MgSb₂Te₄ in No. 166
functional: strained cells' levels (r2SCAN, without spin-orbit coupling)
conduction-band deformation potential: 1.8 eV

Ag₂InAlTe₄ in No. 82
functional: strained cells' levels (r2SCAN, without spin-orbit coupling)
conduction-band deformation potential: 5.6 eV

LuAu₃O₆ in No. 12, temperature: 900, bands: hse06, carriers: electrons, doping: 19
functional: strained cells' levels (r2SCAN, without spin-orbit coupling)
conduction-band deformation potential: 4.0 eV

AgZnAuSiTe4 in I-4, temperature: 300, bands: hse06, carriers: electrons, doping: 19
functional: strained cells' levels (r2SCAN, without spin-orbit coupling)
conduction-band deformation potential: 7.2 eV

Sr₃BN₃ in No. 123, temperature: 900, bands: hse06, carriers: electrons, doping: 19
functional: strained cells' levels (r2SCAN, without spin-orbit coupling)
conduction-band deformation potential: 1.2 eV

Ba₂GeAs₂P₂ in No. 24, temperature: 600, bands: hse06, carriers: electrons, doping: 19
functional: strained cells' levels (r2SCAN, without spin-orbit coupling)
conduction-band deformation potential: 2.0 eV

Bi₄CuRh₄SnIr₃Te₃Se₈ in No. 146, temperature: 600, bands: hse06, carriers: electrons, doping: 19
functional: strained cells' levels (r2SCAN, without spin-orbit coupling)
conduction-band deformation potential: 3.1 eV